Computed values

Calculations on Hf$_{0.5}$Zr$_{0.5}$O$_2$:(Al,Cl) in the polar Pca2₁ phase, 6.25% cation-site Al and 3.12% anion-site Cl (stress-free, one Hf$_{15}$Zr$_{15}$Al$_2$O$_{62}$Cl$_2$ SQS, monodomain, 1 = long axis, 3 = polarization direction with fluorite as the nonpolar reference) with DFT-PBEsol (remark: not checked against measurements) yield a piezoelectric constant e$_{33}$ of -1.86 C/m², a piezoelectric constant e$_{31}$ of -2.60 C/m², a piezoelectric constant e$_{32}$ of -2.07 C/m², a piezoelectric constant e$_{15}$ of -0.46 C/m² and a piezoelectric constant e$_{24}$ of 0.53 C/m².

With HSE06 ΔSCF on r2SCAN+rVV10 geometries, we obtain for a C atom (in C6H18ClSb2Si2; bonded to 3 H and Si; one of 6 alike) of the adsorbed product of the step O-SbCl2* + Sb(SiMe3)3 → O-SbCl(Sb(SiMe3)2)* + SiMe3Cl (earlier: SbCl3 binds at O-H and loses Cl as HCl) on α-cristobalite SiO$_2$ (101) with silanol number α$_{OH}$ = 4.9 nm⁻² (single silanols) (adsorbed at a surface density of 0.61 × 10¹⁴ per cm²) (remark: not checked against measurements; the product may have lower forms; less sure, as electrons probably drifted into a level that the hole pulls down) a core-level C 1s binding-energy shift (relative to C bonded to 3 H and Si in gaseous Sb(SiMe3)3) of 0.01 eV.

With optB88-vdW//rev-vdW-DF2, we obtain for the reaction AlH2(iPr-amd)* → AlH(iPr-amd)* + H* on Al/Cu-terminated η2-CuAl(001) (axes b < c < a) (iPr-amd: N,N'-diisopropylacetamidinate) (remark: this method puts whole depositions too far uphill) an energy change of the surface reaction, each species adsorbed on its own of -0.22 eV.

Calculations on the W-vacancy pair ($\mathrm{W_{Hf}}$–$\mathrm{Va_{O}}$) in m-HfO$_2$ (O site surrounded by 4 Hf atoms averaging 2.20 Å away, m$_{tot}$(q = 0) = 2 μB, m$_{tot}$(q = -1) = 3 μB, q = -1 not in its ground-state configuration) with HISS (remark: the host also self-traps holes; such values missed their lab check) yield a vertical emission energy for radiative hole capture at charge state -1 of 5.07 eV.